DFT results

SnMg₂GeP₄ [I4̄, No. 82], missing Sn atom, growth conditions most conducive to defect formation
functional: r²SCAN with HSE06 band edges
remark: further charges may be stable
formation energy in the +2 charge state with the Fermi level at the valence band maximum: 0.96 eV
formation energy in the +1 charge state with the Fermi level at the valence band maximum: 1.62 eV
formation energy in the 0 charge state with the Fermi level at the valence band maximum: 2.38 eV
formation energy in the -1 charge state with the Fermi level at the valence band maximum: 4.43 eV
formation energy in the -2 charge state with the Fermi level at the valence band maximum: 6.25 eV
formation energy in the -4 charge state with the Fermi level at the valence band maximum: 10.99 eV

LiNbO3-type SnZnO₃, Al incorporated on the Sn sublattice, growth conditions most conducive to defect formation
functional: r²SCAN with HSE06 band edges
formation energy in the +1 charge state with the Fermi level at the valence band maximum: 2.29 eV
formation energy in the 0 charge state with the Fermi level at the valence band maximum: 2.35 eV
formation energy in the -1 charge state with the Fermi level at the valence band maximum: 3.32 eV

ZnSiAsP [I2₁2₁2₁, No. 24], Nb incorporated on the Si sublattice, growth conditions most conducive to defect formation
functional: r²SCAN with HSE06 band edges
formation energy in the +1 charge state with the Fermi level at the valence band maximum: 1.58 eV
formation energy in the 0 charge state with the Fermi level at the valence band maximum: 2.21 eV
formation energy in the -1 charge state with the Fermi level at the valence band maximum: 3.59 eV
formation energy in the -2 charge state with the Fermi level at the valence band maximum: 6.09 eV

Ga₄AsP₃ [P4̄3m, No. 215], missing As atom, growth conditions most conducive to defect formation
functional: r²SCAN with HSE06 band edges
remark: further charges may be stable
formation energy in the +3 charge state with the Fermi level at the valence band maximum: 1.98 eV
formation energy in the +2 charge state with the Fermi level at the valence band maximum: 2.09 eV
formation energy in the +1 charge state with the Fermi level at the valence band maximum: 2.12 eV
formation energy in the 0 charge state with the Fermi level at the valence band maximum: 3.10 eV
formation energy in the -1 charge state with the Fermi level at the valence band maximum: 3.85 eV
formation energy in the -2 charge state with the Fermi level at the valence band maximum: 5.76 eV

Cd5SeS4 [R3m], Se on Cd's site, site 3a at 0 0 0.8, in the growth that favours it most
functional: r²SCAN+rVV10 with HSE06 band edges
remark: further charges may be stable
formation energy in the +2 charge state with the Fermi level at the valence band maximum: 1.50 eV
formation energy in the +1 charge state with the Fermi level at the valence band maximum: 1.48 eV
formation energy in the 0 charge state with the Fermi level at the valence band maximum: 1.82 eV
formation energy in the -1 charge state with the Fermi level at the valence band maximum: 3.36 eV
formation energy in the -2 charge state with the Fermi level at the valence band maximum: 5.01 eV

Te₂SeO₇ [Pmn2₁, No. 31], Mn incorporated on the Te sublattice, chemical potentials set by the host's decomposition products
functional: r²SCAN+rVV10 with HSE06 band edges
remark: further charges may be stable
formation energy in the +3 charge state with the Fermi level at the valence band maximum: 1.82 eV
formation energy in the +2 charge state with the Fermi level at the valence band maximum: 1.58 eV
formation energy in the 0 charge state with the Fermi level at the valence band maximum: 1.53 eV
formation energy in the -1 charge state with the Fermi level at the valence band maximum: 3.48 eV
formation energy in the -2 charge state with the Fermi level at the valence band maximum: 5.91 eV
formation energy in the -3 charge state with the Fermi level at the valence band maximum: 9.14 eV

SnS₂ [Fd3̄m, No. 227], missing Sn atom, growth conditions most conducive to defect formation
functional: r²SCAN with HSE06 band edges
formation energy in the +4 charge state with the Fermi level at the valence band maximum: -0.30 eV
formation energy in the +3 charge state with the Fermi level at the valence band maximum: 0.07 eV
formation energy in the +2 charge state with the Fermi level at the valence band maximum: 0.11 eV
formation energy in the +1 charge state with the Fermi level at the valence band maximum: 1.16 eV
formation energy in the 0 charge state with the Fermi level at the valence band maximum: 2.24 eV
formation energy in the -1 charge state with the Fermi level at the valence band maximum: 4.60 eV

stannite HgCu₂SiTe₄ [I4̄2m, No. 121], Mg incorporated on the Cu sublattice, growth conditions most conducive to defect formation
functional: r²SCAN+rVV10 with HSE06 band edges
formation energy in the +1 charge state with the Fermi level at the valence band maximum: 0.22 eV
formation energy in the 0 charge state with the Fermi level at the valence band maximum: 1.06 eV

BiMg₂O₆P [Pnma, No. 62], Mg on the Bi site, growth conditions most conducive to defect formation
functional: r²SCAN with HSE06 band edges
formation energy in the +1 charge state with the Fermi level at the valence band maximum: 2.21 eV
formation energy in the 0 charge state with the Fermi level at the valence band maximum: 2.21 eV
formation energy in the -1 charge state with the Fermi level at the valence band maximum: 3.73 eV

BaTe₄O₉ [C2/c, No. 15], H interstitial, growth conditions most conducive to defect formation
functional: r²SCAN with HSE06 band edges
formation energy in the +1 charge state with the Fermi level at the valence band maximum: -1.32 eV
formation energy in the 0 charge state with the Fermi level at the valence band maximum: 1.87 eV
formation energy in the -1 charge state with the Fermi level at the valence band maximum: 3.87 eV

MgP4 [P21/c], P vacancy, site 4e at 0.4 0.61 0.1, in the growth that favours it most
functional: r²SCAN with HSE06 band edges
formation energy in the +1 charge state with the Fermi level at the valence band maximum: 1.10 eV
formation energy in the 0 charge state with the Fermi level at the valence band maximum: 1.73 eV
formation energy in the -1 charge state with the Fermi level at the valence band maximum: 2.60 eV

Cd₃MgSe₄ [P4̄3m, No. 215], Nd incorporated on the Cd sublattice, growth conditions most conducive to defect formation
functional: r²SCAN+rVV10 with HSE06 band edges
formation energy in the +1 charge state with the Fermi level at the valence band maximum: -0.30 eV
formation energy in the 0 charge state with the Fermi level at the valence band maximum: 1.71 eV